{"compound": "Zr3CN", "space_group": "R-3", "method": "HSE06", "calculated energy gap [eV]": 0.00}
{"compound": "LiNaGa₂S₄", "space_group": "I4̄", "method": "PBEsol", "remark": "doubtful: two programs disagree under PBEsol", "cell volume per atom [Å^3/atom]": 21.4}
{"compound": "CsLiHfBr₄Cl₂", "space_group": "C2", "method": "PET-MAD-S 1.6 (machine-learned potential)", "cell volume per atom [Å^3/atom]": 35.4}
{"compound": "Zn₂Cd₃Se₂Te₃", "space_group": "Imm2", "system": "pressurized to 2 GPa", "method": "PBEsol", "remark": "doubtful", "ε∞ (isotropic average)": 8.678, "long-wavelength refractive index n∞ averaged over polarisation directions": 2.946}
{"compound": "TeSe₂", "space_group": "R3̄m", "system": "(0001) plane strained biaxially by +1%", "method": "rev-vdW-DF2", "strain energy Es [meV/atom]": 1.348, "direction-averaged in-plane stress σip (positive for tension) [GPa]": 0.792}
{"compound": "SrIrO3", "space_group": "Imma", "method": "PBEsol", "cell volume per atom [Å^3/atom]": 12.1}
{"compound": "In₄NAs₃", "space_group": "P3m1", "method": "HSE06", "cell volume per atom [Å^3/atom]": 25.0}
{"compound": "SrCu2SiTe4", "space_group": "I222", "method": "r2SCAN", "theoretical density [g cm⁻³]": 5.274, "mean NN distance [Å]": 2.622, "a [Å]": 7.025, "cell length b [Å]": 7.912, "length of lattice vector c [Å]": 8.533, "average of the 5 shortest interatomic distances from the Cu site [Å]": 2.829}
{"compound": "γ′-Ni₄N", "system": "(001) plane strained biaxially by -1.2%", "method": "r2SCAN", "cell volume per atom [Å^3/atom]": 9.9}
{"compound": "alpha′-CoFe", "system": "(110) plane strained biaxially by +1.2%", "measured": "unstrained CoFe (Pm-3m): saturation moment per atom = 2.4 μB (nearly complete atomic order)", "method": "HSE06", "total magnetic moment per atom [μ_B/atom]": 2.50}
{"compound": "KNaCu₂Se₂", "space_group": "P3̄m1", "method": "PBEsol+D3(BJ)", "harmonic average of the effective mass of holes over crystal directions [m₀]": 0.136}
{"compound": "VIr₃", "space_group": "Pm3̄m", "method": "BEEF-vdW", "density of electronic states g(E) within roughly 0.2 eV on either side of the Fermi level [states/eV per atom]": 0.578, "average band velocity magnitude at EF [10⁵ m/s]": 4.577}
{"compound": "Hf₃RuCN₃", "space_group": "Pm3̄m", "method": "r2SCAN", "E_f [eV per atom]": -1.20}
{"compound": "ZnBiAsSe", "space_group": "R3m", "method": "r2SCAN", "lowest q = 0 optical phonon frequency ν_opt (minus sign if imaginary) [cm⁻¹]": 30.05}
{"compound": "LiCd₂GaS₄", "space_group": "I4̄2m", "method": "LDA", "lowest q = 0 optical phonon frequency ν_opt (minus sign if imaginary) [cm⁻¹]": 67.07}
{"compound": "Ru2PdPtO8", "space_group": "Immm", "method": "PBEsol", "remark": "doubtful: the cell and its end members may not have kept one structure", "mixing energy relative to RuPdO₄ and RuPtO₄ in the Cmmm structure [meV/atom]": -3.210}
{"compound": "Nb₃NiMo₄", "space_group": "P4/mmm", "method": "PET-OMat-S (machine-learned potential)", "lowest q = 0 optical phonon frequency ν_opt (minus sign if imaginary) [cm⁻¹]": 62.23}
{"compound": "Sn3Si6C", "space_group": "Imm2", "system": "+1% biaxial strain in the (001) plane", "method": "rev-vdW-DF2", "density of electronic states g(E) within roughly 0.2 eV on either side of the Fermi level [states/eV per atom]": 0.137, "strain energy Es [meV/atom]": 1.871, "direction-averaged in-plane stress σip (positive for tension) [GPa]": 1.264}
{"compound": "In3Al2P2As3", "space_group": "R3m", "system": "-1% biaxial strain in the (0001) plane", "method": "HSE06", "lowest q = 0 optical phonon frequency ν_opt (minus sign if imaginary) [cm⁻¹]": 38.00}
{"compound": "SrPbMo2O8", "space_group": "I-4", "method": "HSE06", "remark": "doubtful: it includes the strain energy of another functional's geometry", "mixing energy relative to PbMoO₄ and SrMoO₄ in the I41/a structure [meV/atom]": -0.417}
{"compound": "KBaSb", "space_group": "P4/nmm", "method": "rVV10", "me* [m₀]": 0.24}
{"compound": "RbScTe₂", "space_group": "P6₃/mmc", "system": "(0001) plane strained biaxially by +0.8%", "method": "PET-OMAD-S (machine-learned potential)", "cell volume per atom [Å^3/atom]": 33.1}
{"compound": "Hf₂B", "space_group": "R3m", "method": "HSE06", "cell volume per atom [Å^3/atom]": 16.4}
{"compound": "CuAlTe₂", "space_group": "P4̄m2", "measured": "CuAlTe2 (chalcopyrite, I-42d): thermal conductivity = 0.032 W/(cm K), thermal conductivity = 0.0325 W/(cm K)", "method": "r2SCAN", "lowest q = 0 optical phonon frequency ν_opt (minus sign if imaginary) [cm⁻¹]": 62.98, "Tr(κL)/3 at room temperature [W/(m K)]": 13.34, "phonon thermal conductivity perpendicular to the c-axis at room temperature [W/(m K)]": 14.30, "lattice contribution to the c-axis thermal conductivity at room temperature [W/(m K)]": 11.40, "direction-averaged lattice contribution to the thermal conductivity at room temperature with every element isotopically pure [W/(m K)]": 13.79}